r2SCAN meta-GGA predicts that Rb₂Pb₂O₃ (rubidium lead oxide) (R3̄m) has an ε_∞ (r2SCAN) of 4.45.

r2SCAN meta-GGA predicts that MgF₂·5H₂O (Pbcn) has an ε_∞ (r2SCAN) of 2.03.

r2SCAN meta-GGA gives Zn₃H₂Cl₄ (Fdd2) an ε_∞ (r2SCAN) of 2.63.

r2SCAN meta-GGA gives Cs3TaS4 (P213) an ε_∞ (r2SCAN) of 3.47.

r2SCAN meta-GGA predicts that M-yttrium tantalate (C2/c) has an ε_∞ (r2SCAN) of 4.29.

r2SCAN meta-GGA predicts that LuAuO₂ (lutetium gold oxide) (P6₃/mmc) has an ε_∞ (r2SCAN) of 5.37.

r2SCAN meta-GGA predicts that lithium aluminium hydride (P3₁21) has an ε_∞ (r2SCAN) of 2.52.

r2SCAN meta-GGA gives ordered NI₀.₅Br₀.₅O₃ (P1) an ε_∞ (r2SCAN) of 3.18.